[LAK ΔSCF on r²SCAN geometries] amorphous InGaZnO4, In atom (with a share of the trapped electrons; neighbours O at 2.11, 2.27, 2.32, 2.40 and 2.44 Å; nearest metal Ga at 2.65 Å; 2.29 Å from the defect) at an O vacancy holding one H (charge -1; as H on metal; the missing O was bonded to 3 In and 1 Ga; nearest metals Ga at 2.0 Å, Ga at 2.2 Å, In at 2.3 Å, In at 2.3 Å and In at 2.9 Å) (remark: not checked against measurements; a learned potential made the glass; metals trap two of the electrons, and in HSE06 such forms are almost never as stable as charge +1; includes a lasting rearrangement of the glass; without the cell's charged background, about 0.2 eV higher per unit of positive charge): core-electron binding energy shift ΔCEBE of In 3d from the In mean in the defect-free film = -0.18 eV
[r2SCAN] A15 trimolybdenum silicide (remark: not checked against measurements): Si p-state weight in the summed PDOS at EF = 6 %, Si d-state weight in the summed PDOS at EF = 1 %, Mo s contribution to the projected density of states at the Fermi level = 2 %, Mo p-state weight in the summed PDOS at EF = 3 %, Mo d-state weight in the summed PDOS at EF = 88 %
[B2GP-PLYP-D3(BJ)//ωB97X-D3(BJ)] gaseous SeHPh, name: hydrido(phenyl)selenium (remark: not checked against measurements): vertical ionization energy = 8.16 eV, adiabatic ionisation energy = 8.11 eV
[LC-ωPBE-D3(BJ)/SMD//B3LYP-D4] the aqueous cleavage of the Si-Ge bond of SiH2(GeH3)-GeH3 (a cluster model of SiGe) by HF2⁻ with NH4⁺, 3 further explicit waters, etchant at 1 mol/L, its parts already together, associative path (remark: this method missed its lab check; no saddle was found, so a constrained structure stands in for it): third transition-state free energy at 25 °C for silicon–fluorine bond formation with hydrogen transfer, referenced to infinitely separated reactants = 107.0 kJ/mol
[PBEsol ΔSCF on r²SCAN geometries] hafnium silicate (HfSiO₄) in I4₁/amd, point defect Va_{O}, charge 0, atom: Hf with 7 O at 2.10 to 2.25 Å, 2.1 Å from the defect (remark: such values missed their lab check, which had only other elements; the frozen core may make Hf's shifts 10 to 20% too large): Hf 4f core-level shift relative to the perfect crystal = -0.06 eV
[r2SCAN] hcp-Zr (213̄4) twin GB (remark: may depend on the cell's size): d_min(Zr-Zr) = 2.88 Å
[PBEsol] wurtzite AlN with Ca on 8.33% of the cation sites and V on 4.17% of the cation sites, stress-free, one quasi-random Al42Ca4V2N48 cell, single domain (remark: not checked against measurements): elastic stiffness C11 = 322 GPa, elastic stiffness C12 = 132 GPa, elastic stiffness C13 = 115 GPa, elastic stiffness C33 = 282 GPa, elastic stiffness C44 = 95 GPa
[r²SCAN+rVV10] ZrO₂:N in the monoclinic P21/c phase, N on 3.12% of the anion sublattice, compensating V_O on 1.56% of sites, unstrained Zr₃₂O₆₁N₂ supercell: average dynamical charge of Zr, Born (transverse) = 5.27 e, average dynamical charge of N, Born (transverse) = -3.22 e, average dynamical charge of O, Born (transverse) = -2.66 e
[r²SCAN+rVV10] monoclinic (P21/c) Hf0.5Zr0.5O2 with B on 12.5% of the cation sites and compensating vacancies on 3.12% of the O sites, stress-free, one quasi-random Hf14Zr14B4O62 cell: monoclinic angle β = 98.7 °, V per cation = 34.47 Å³
[r²SCAN+rVV10 on r²SCAN geometries] an extra In atom in borosilicate glass with four B to 15 Si, charge 0, mean over cells' lowest sites (remark: not checked against measurements; the glass is a bond-switching model): solution energy with respect to elemental bulk In = 1.94 eV, solution energy relative to a free In atom = -0.70 eV
[B3LYP-D4/C-PCM] TS3 for In–N bond cleavage in In(OH)F(H₂O)-NHIn(OH)₂(H₂O) (InN cluster model) by aqueous HF₂⁻, 3 further explicit waters, etchant at 1 mol/L, a path on which the metal first binds the new group; at this point: In-N breaks: In–N distance to the leaving group = 3.068 Å, magnitude of the imaginary vibrational frequency = 113 1/cm
[r²SCAN+rVV10//rev-vdW-DF2] the sublimation 1/2 Mn2(C8H19N2)2(NEt2)2(s) → MnC12H29N3(g) (C8H19N2 has SMILES CC[N-]C(C)(C)CN(C)C), molecular crystal, space group P-1, 2 formula units per primitive cell (remark: the same calculation in rev-vdW-DF2 missed its lab check on differences between like compounds; the crystal's bond lengths may be wrong, to judge by measurements): static sublimation energy without vibrational contributions = 165.8 kJ/mol, enthalpy of sublimation at 298 K, estimated as the static sublimation energy minus 2RT = 160.9 kJ/mol
[B2GP-PLYP-D3(BJ)//ωB97X-D3(BJ)] gaseous RuF2Cl2, name: dichlorodifluororuthenium (remark: a ground state's spin is unsure): electronic energy difference E(quintet) − E(triplet) = -0.07 eV, triplet-to-singlet electronic energy change = 0.05 eV
[ωB97M-V//ωB97X-D3(BJ)] gaseous RuF5⁺, triplet, cation of: ruthenium pentafluoride (remark: the singlet is spin-contaminated, so the true gap is probably about twice this): triplet-to-singlet electronic energy change = 0.31 eV
[ωB97M-V//ωB97X-D3(BJ)] the gas-phase dissociative electron attachment e⁻ + BMe2(OiPr) → BMe2 + OiPr⁻ (remark: not checked against measurements): thermochemical reaction threshold ΔE(0 K) = 4.21 eV
[PBEsol ΔSCF on HSE06 geometries] HfO₂/SiO₂ doped with La on (001)-oriented Si, O atom (bonded to 2 Si at 1.61 to 1.62 Å with an angle of 130°; 1.3 Å into the amorphous SiO2 from the SiO2/HfO2 interface nearest the channel's upper face) in a stack (remark: atoms' shifts narrowly missed their lab check; one small model of the interface): O 1s binding energy shift with respect to the average peak position within the amorphous SiO₂ on the upper surface of the channel = 0.22 eV, O 1s core-level shift in the initial-state approximation, relative to the average for atoms inside the amorphous SiO₂ covering the top face of the channel = 0.19 eV, O 1s CLS, final-state part (ref. mean line inside a-SiO₂ on top channel face) = 0.03 eV